At the PBE+D3 level, epsilon-GaTe (P-6m2) (remark: doubtful) shows an effective mass of electrons of 0.35 m_e. At the PBE level, PbIn4I6 (Pbam, #55) shows an effective mass of electrons of 0.36 m_e. According to rev-vdW-DF2, Sn3GeO4 (Cm, #8) has an effective mass of electrons of 0.34 m_e. According to PBE+D3, Mg3B2S6 (Pnnm, #58) has an effective mass of electrons of 0.70 m_e. At the PBE level, ScLaO3 (P3m1, #156) shows an effective mass of electrons of 1.04 m_e. According to r²SCAN, MoWO6 (P2_1, #4) (-2% isotropic strain within the (001) plane) (remark: doubtful) has an effective mass of electrons of 0.45 m_e. According to PBE, GeSiO4 (Pc, #7) (+1% [010] uniaxial strain) has an effective mass of electrons of 0.63 m_e. According to PBE, ZnSiN2 (R-3m, #166) has an effective mass of electrons of 0.43 m_e. According to GFN1-xTB (tight binding), WS2 (P6_3/mmc, #194) (+1.2% isotropic strain within the (0001) plane) has an effective mass of electrons of 0.56 m_e. According to GFN1-xTB (tight binding), Mo2SSe3 (P3m1, #156) (+3% shear, axes [1-100] and [11-20]) has an effective mass of electrons of 0.93 m_e. Measurements on unstrained TiO2 (anatase, I41/amd) find an electron mass of 1 m_e (smallest effective mass, slightly oxygen-deficient). At the LDA level, TiO2 (P6_422, #181) (-2% isotropic strain within the (0001) plane) shows an effective mass of electrons of 1.12 m_e. According to PBE+D4, Al6P2AsSb3 (Pmm2) has an effective mass of electrons of 0.27 m_e.